Computed values

Task: estimate the optB88-vdW//r2SCAN+rVV10 result for the reaction C4H3S* + H2O → thiophene + OH* at a full inhibitor layer of thiophene (bound by thiophene → C4H3S* + ½ H2; 4.7 per nm²) on clean Cu(111) surface (1.48 nm² cell) (remark: r2SCAN+rVV10 missed its lab check on layers' densities and losses; a higher saddle may lie on the way; includes a rearrangement of the surface; other bonds change too; the reference surface relaxed to a lower form; the surface rearranged as it relaxed).
Answer: reaction barrier from the adsorbed state 0.94 eV